[transition-state theory on CCSD(T)//PBE0-D3(BJ) with Lindemann falloff] gas-phase reaction SiBr3CH3 → SiBr2CH2 + HBr (remark: the same calculation in ωB97M-V missed its lab check on main-group rates): log10(k/s⁻¹) at 300 °C and 100 Pa N2 = -16.0
[transition-state theory on r2SCAN+rVV10] Si27C18O45H54 model of organosilicate glass (SiCOH) with a methyl-to-silicon ratio of 2:3, reaction Si-CH3 + HCl → Si-Cl + CH4 of one molecule with one Si-CH3 bond, at one 1.85 Å bond picked for a low product, with the attacked Si bonded to 3 O and 1 C, and the leaving C to 3 H and 1 Si at angles of 111°, 111° and 111° to the bond (remark: not checked against measurements; the glass is a bond-switching model; may be several orders of magnitude too high; no tunnelling or back reaction): log10 of the reaction rate constant k in s⁻¹ at 25 °C, starting from the molecular precursor state beside the bond = -21.3, log10(r/s⁻¹) for the per-bond rate r at 25 °C and an equilibrium gas pressure of 1 bar = -24.3
[transition-state theory on ωB97M(2)//PBE0-D3(BJ) with Lindemann falloff] gas-phase reaction Al(CH3CH(CH2)CH3)2(Me-amd) → Al(CH3CH(CH2)CH2)(Me-amd) + CH3CH(CH3)CH3, Me-amd: N,N'-dimethylacetamidinate (remark: the same calculation in ωB97M-V missed its lab check on main-group rates): log10(k/s⁻¹) at 300 °C and 100 Pa N2 = -10.3
[BEEF-vdW + harmonic transition-state theory on rescaled rev-vdW-DF2 geometries and vibrations] B in-diffusion at θ-CuAl2(001) (Al termination), 1.4 B atoms/nm², from its most stable site on the surface to that up to 2.15 Å deep (remark: not checked against measurements): decimal logarithm of the rate constant k in reciprocal seconds at 200 °C = 2.2, decimal logarithm of the rate constant k in reciprocal seconds at 300 °C = 4.1, decimal logarithm of the rate constant k in reciprocal seconds at 400 °C = 5.4
[RPBE + harmonic transition-state theory on rescaled rev-vdW-DF2 geometries and vibrations] outward hydrogen transport at the (111)-oriented copper surface, the most weakly bound atom of an adsorbed layer of 15.8 H atoms/nm² (8 per cell), with the others left on the surface, from its most stable site 2.15 to 4.3 Å deep to that up to 2.15 Å deep, no tunneling (remark: not checked against measurements; the saddle leads to a state with another adatom moved): decimal logarithm of the rate constant k in reciprocal seconds at 200 °C = 10.6, decimal logarithm of the rate constant k in reciprocal seconds at 300 °C = 11.0, decimal logarithm of the rate constant k in reciprocal seconds at 400 °C = 11.3
[BEEF-vdW + harmonic transition-state theory on rescaled rev-vdW-DF2 geometries and vibrations] outward boron transport at the (111)-oriented platinum surface, 2.1 B atoms/nm², from its most stable site 2.15 to 4.3 Å deep to that up to 2.15 Å deep (remark: not checked against measurements): decimal logarithm of the rate constant k in reciprocal seconds at 200 °C = -0.9, decimal logarithm of the rate constant k in reciprocal seconds at 300 °C = 1.5, decimal logarithm of the rate constant k in reciprocal seconds at 400 °C = 3.2
[transition-state theory on r2SCAN+rVV10] hydrogenated amorphous silicon, with 10% H (modelled as H12Si108), reaction Si-Si + H2O → Si-OH + H-Si of one molecule with one Si-Si bond, at one 2.37 Å bond picked as typical, with the attacked Si bonded to 4 Si, and the leaving Si to 4 Si at angles of 90°, 96° and 116° to the bond (remark: not checked against measurements; a learned potential made the glass; may be several orders of magnitude too high; the highest of 2 saddles; a higher saddle may lie on the way; no tunnelling or back reaction): log10 of the reaction rate constant k in s⁻¹ at 25 °C, starting from the molecular precursor state beside the bond = -8.1
[transition-state theory on ωB97M-V//PBE0-D3(BJ) with Lindemann falloff] the gas-phase reaction SiCl3OCH3 → SiHCl3 + HCHO (remark: this method missed its lab check on main-group rates): log10(k/s⁻¹) at 300 °C and 100 Pa N2 = -18.2